crystal	space group	case	functional	remark	result
Ga<sub>3</sub>Pt<sub>4</sub>Sr<sub>2</sub>Ti	P-4m2	-	SevenNet-l3i5 (machine-learned potential)	-	single-crystal elastic constant C44 22.42 GPa; Poisson's ratio (Hill) 0.413; aggregate compressional wave velocity V<sub>P</sub> 3.503 km/s; polycrystalline transverse sound velocity 1.350 km/s; θ<sub>D</sub>^el 167.1 K
TiTa2Mo6	P-31m	-	SevenNet-0 (machine-learned potential)	-	single-crystal elastic constant C44 34.53 GPa; Poisson's ratio (Hill) 0.417; aggregate compressional wave velocity V<sub>P</sub> 5.024 km/s; polycrystalline transverse sound velocity 1.893 km/s; θ<sub>D</sub>^el 251.3 K
GeLa<sub>2</sub>Ru<sub>4</sub>Sb<sub>3</sub>	P-4m2	-	DFT-PBEsol	-	single-crystal elastic constant C44 37.95 GPa; Poisson's ratio (Hill) 0.384; aggregate compressional wave velocity V<sub>P</sub> 4.541 km/s; polycrystalline transverse sound velocity 1.971 km/s; θ<sub>D</sub>^el 242.3 K
CGaV3	Pm-3m	-	DFT-PBEsol	-	single-crystal elastic constant C44 41.95 GPa; max. atomic spin moment m<sub>s</sub> 0.414 μ_B; Poisson's ratio (Hill) 0.381; aggregate compressional wave velocity V<sub>P</sub> 6.595 km/s; polycrystalline transverse sound velocity 2.890 km/s; θ<sub>D</sub>^el 421.9 K
CaCl<sub>6</sub>Si	R-3	-	PET-MAD-S 1.6 (machine-learned potential)	-	single-crystal elastic constant C44 24.46 GPa; Poisson's ratio (Hill) 0.247; aggregate compressional wave velocity V<sub>P</sub> 4.566 km/s; polycrystalline transverse sound velocity 2.647 km/s; θ<sub>D</sub>^el 304.8 K
Al<sub>2</sub>LiNbO<sub>6</sub>	R3	-	MACE-MPA-0 (machine-learned potential)	-	single-crystal elastic constant C44 61.26 GPa; Poisson's ratio (Hill) 0.279; aggregate compressional wave velocity V<sub>P</sub> 7.468 km/s; polycrystalline transverse sound velocity 4.132 km/s; θ<sub>D</sub>^el 639.1 K
Hf6AlGaP	P-6	-	MACE-MPA-0 (machine-learned potential)	-	single-crystal elastic constant C44 81.47 GPa; Poisson's ratio (Hill) 0.306; aggregate compressional wave velocity V<sub>P</sub> 4.219 km/s; polycrystalline transverse sound velocity 2.231 km/s; θ<sub>D</sub>^el 276.4 K
MgSn4Se5	I4/m	-	MACE-MPA-0 (machine-learned potential)	-	single-crystal elastic constant C44 8.88 GPa; Poisson's ratio (Hill) 0.310
CdZn3S4	P-4m2	-	Stillinger-Weber (force field)	-	single-crystal elastic constant C44 26.03 GPa; Poisson's ratio (Hill) 0.337; aggregate compressional wave velocity V<sub>P</sub> 5.095 km/s; polycrystalline transverse sound velocity 2.526 km/s; θ<sub>D</sub>^el 306.2 K
EuLaNi<sub>2</sub>O<sub>6</sub>	P4/mmm	-	MACE-MPA-0 (machine-learned potential)	-	single-crystal elastic constant C44 91.22 GPa; Poisson's ratio (Hill) 0.262; aggregate compressional wave velocity V<sub>P</sub> 6.175 km/s; polycrystalline transverse sound velocity 3.507 km/s; θ<sub>D</sub>^el 514.5 K
Nb<sub>2</sub>O<sub>9</sub>Pb<sub>3</sub>Ti	P-3m1	-	MACE-MPA-0 (machine-learned potential)	-	single-crystal elastic constant C44 59.53 GPa; Poisson's ratio (Hill) 0.351; aggregate compressional wave velocity V<sub>P</sub> 5.378 km/s; polycrystalline transverse sound velocity 2.576 km/s; θ<sub>D</sub>^el 361.9 K
Cd<sub>3</sub>Hg<sub>2</sub>SSe<sub>4</sub>	R3m	-	Stillinger-Weber (force field)	-	single-crystal elastic constant C44 24.13 GPa; Poisson's ratio (Hill) 0.291; aggregate compressional wave velocity V<sub>P</sub> 3.712 km/s; polycrystalline transverse sound velocity 2.016 km/s; θ<sub>D</sub>^el 222.6 K
Ga<sub>3</sub>GdPd<sub>2</sub>	P6/mmm	-	SevenNet-l3i5 (machine-learned potential)	-	single-crystal elastic constant C44 26.76 GPa; Poisson's ratio (Hill) 0.364; aggregate compressional wave velocity V<sub>P</sub> 4.230 km/s; polycrystalline transverse sound velocity 1.956 km/s; θ<sub>D</sub>^el 250.3 K
SiV<sub>2</sub>	I4/mcm	-	MACE-MPA-0 (machine-learned potential)	-	single-crystal elastic constant C44 100.3 GPa; Poisson's ratio (Hill) 0.307; aggregate compressional wave velocity V<sub>P</sub> 7.198 km/s; polycrystalline transverse sound velocity 3.796 km/s; θ<sub>D</sub>^el 536.0 K
CdMoTi<sub>2</sub>	P4/mmm	-	PET-MAD-S 1.6 (machine-learned potential)	-	single-crystal elastic constant C44 56.73 GPa; Poisson's ratio (Hill) 0.298; aggregate compressional wave velocity V<sub>P</sub> 4.981 km/s; polycrystalline transverse sound velocity 2.670 km/s; θ<sub>D</sub>^el 344.1 K
CdCrO<sub>10</sub>Si<sub>4</sub>	P4/ncc	-	HISS	-	single-crystal elastic constant C44 20.43 GPa; max. atomic spin moment m<sub>s</sub> 3.301 μ_B; Poisson's ratio (Hill) 0.350; aggregate compressional wave velocity V<sub>P</sub> 6.949 km/s; polycrystalline transverse sound velocity 3.336 km/s; θ<sub>D</sub>^el 478.9 K
F<sub>6</sub>Li<sub>2</sub>Mo	P312	-	MACE-MPA-0 (machine-learned potential)	-	single-crystal elastic constant C44 9.42 GPa; Poisson's ratio (Hill) 0.309; aggregate compressional wave velocity V<sub>P</sub> 3.794 km/s; polycrystalline transverse sound velocity 1.993 km/s; θ<sub>D</sub>^el 287.3 K
Fe<sub>2</sub>Ni<sub>3</sub>Pt	R-3m	-	EAM (force field)	-	single-crystal elastic constant C44 49.94 GPa; Poisson's ratio (Hill) 0.363; aggregate compressional wave velocity V<sub>P</sub> 4.604 km/s; polycrystalline transverse sound velocity 2.137 km/s; θ<sub>D</sub>^el 319.3 K
Cd2NiReZn4	P4/mmm	-	MACE-MPA-0 (machine-learned potential)	-	single-crystal elastic constant C44 68.38 GPa; Poisson's ratio (Hill) 0.342; aggregate compressional wave velocity V<sub>P</sub> 4.129 km/s; polycrystalline transverse sound velocity 2.022 km/s; θ<sub>D</sub>^el 272.9 K
Mg<sub>4</sub>S<sub>2</sub>SeTe	P3m1	-	PET-MAD-S 1.6 (machine-learned potential)	-	single-crystal elastic constant C44 16.48 GPa; Poisson's ratio (Hill) 0.333; aggregate compressional wave velocity V<sub>P</sub> 4.966 km/s; polycrystalline transverse sound velocity 2.487 km/s; θ<sub>D</sub>^el 280.0 K
Al<sub>4</sub>NiRh<sub>2</sub>	R-3m	-	PET-OMat-S (machine-learned potential)	-	single-crystal elastic constant C44 59.44 GPa; Poisson's ratio (Hill) 0.309; aggregate compressional wave velocity V<sub>P</sub> 6.204 km/s; polycrystalline transverse sound velocity 3.261 km/s; θ<sub>D</sub>^el 446.0 K
IrRu4Ag	P3m1	-	MACE-MPA-0 (machine-learned potential)	-	single-crystal elastic constant C44 76.70 GPa; Poisson's ratio (Hill) 0.293; aggregate compressional wave velocity V<sub>P</sub> 5.558 km/s; polycrystalline transverse sound velocity 3.005 km/s; θ<sub>D</sub>^el 409.8 K
CuS<sub>2</sub>Tl	P-4m2	-	PBEsol+D3(BJ)	-	single-crystal elastic constant C44 28.79 GPa; Poisson's ratio (Hill) 0.370; aggregate compressional wave velocity V<sub>P</sub> 3.970 km/s; polycrystalline transverse sound velocity 1.804 km/s; θ<sub>D</sub>^el 219.0 K
BeHgSnSe4	I-4	-	PET-OMAD-S (machine-learned potential)	-	single-crystal elastic constant C44 29.66 GPa; Poisson's ratio (Hill) 0.275; aggregate compressional wave velocity V<sub>P</sub> 3.215 km/s; polycrystalline transverse sound velocity 1.790 km/s; θ<sub>D</sub>^el 202.4 K
Al<sub>3</sub>BInP<sub>5</sub>	R3m	-	GFN1-xTB (tight binding)	-	single-crystal elastic constant C44 30.68 GPa; Poisson's ratio (Hill) 0.324; calculated Vickers hardness (empirical relation) 4.838 GPa; aggregate compressional wave velocity V<sub>P</sub> 6.484 km/s; polycrystalline transverse sound velocity 3.311 km/s; θ<sub>D</sub>^el 403.3 K
BGa<sub>2</sub>InSb<sub>4</sub>	R3m	-	PET-OMat-S (machine-learned potential)	-	single-crystal elastic constant C44 21.12 GPa; Poisson's ratio (Hill) 0.287; calculated Vickers hardness (empirical relation) 3.592 GPa; aggregate compressional wave velocity V<sub>P</sub> 3.817 km/s; polycrystalline transverse sound velocity 2.084 km/s; θ<sub>D</sub>^el 226.6 K
Ir<sub>2</sub>MgMo	P4/mmm	-	PET-MAD-S 1.6 (machine-learned potential)	-	single-crystal elastic constant C44 139.2 GPa; Poisson's ratio (Hill) 0.271; aggregate compressional wave velocity V<sub>P</sub> 4.404 km/s; polycrystalline transverse sound velocity 2.469 km/s; θ<sub>D</sub>^el 332.8 K
Gd<sub>3</sub>Si<sub>2</sub>	P4/mbm	-	PET-OMat-S (machine-learned potential)	-	single-crystal elastic constant C44 48.09 GPa; Poisson's ratio (Hill) 0.252; aggregate compressional wave velocity V<sub>P</sub> 3.751 km/s; polycrystalline transverse sound velocity 2.161 km/s; θ<sub>D</sub>^el 246.7 K
AgAlPtSc	F-43m	on the lattice of ScPtCuAl	DFT-r2SCAN	-	single-crystal elastic constant C44 75.73 GPa; Poisson's ratio (Hill) 0.385; aggregate compressional wave velocity V<sub>P</sub> 5.111 km/s; polycrystalline transverse sound velocity 2.212 km/s; θ<sub>D</sub>^el 299.2 K
HfZr2Pt4Bi4	I-42m	-	PET-OMAD-S (machine-learned potential)	-	single-crystal elastic constant C44 40.69 GPa; Poisson's ratio (Hill) 0.340; aggregate compressional wave velocity V<sub>P</sub> 3.534 km/s; polycrystalline transverse sound velocity 1.740 km/s; θ<sub>D</sub>^el 201.2 K
Mg<sub>5</sub>NiPd<sub>4</sub>	P4/mmm	-	MACE-MPA-0 (machine-learned potential)	doubtful: it relaxed to a cell whose proportions differ from the given one's by over 8%	single-crystal elastic constant C44 57.44 GPa; Poisson's ratio (Hill) 0.322; aggregate compressional wave velocity V<sub>P</sub> 4.576 km/s; polycrystalline transverse sound velocity 2.346 km/s; θ<sub>D</sub>^el 312.4 K
MnPtZn<sub>2</sub>	I4/mmm	at 3 GPa	SevenNet-l3i5 (machine-learned potential)	-	single-crystal elastic constant C44 72.61 GPa; Poisson's ratio (Hill) 0.368; aggregate compressional wave velocity V<sub>P</sub> 4.205 km/s; polycrystalline transverse sound velocity 1.920 km/s; θ<sub>D</sub>^el 268.0 K